First-principles data

wurtzite ZnTe [P63mc, #186], +3% (11-20) biaxial strain by DFT (r2SCAN) → lowest Γ-point phonon frequency excluding acoustic modes (imaginary reported as negative) 45.01 cm-1
As2Se3 [P-3m1], +2.4% biaxial strain in the (0001) plane by r²SCAN+D3(BJ) → lowest Γ-point phonon frequency excluding acoustic modes (imaginary reported as negative) -47.63 cm-1
Cd5S2Se3 [R3m, #160], (0001) biaxial strain, ε∥ = +1%, ε⊥ = 0 by PET-OMat-S (machine-learned potential) → lowest Γ-point phonon frequency excluding acoustic modes (imaginary reported as negative) 26.09 cm-1
NiRu3Mo2 [P-6m2, #187], +4.5% shear deformation between [11-20] and [1-100] by SevenNet-l3i5 (machine-learned potential) → lowest Γ-point phonon frequency excluding acoustic modes (imaginary reported as negative) 33.81 cm-1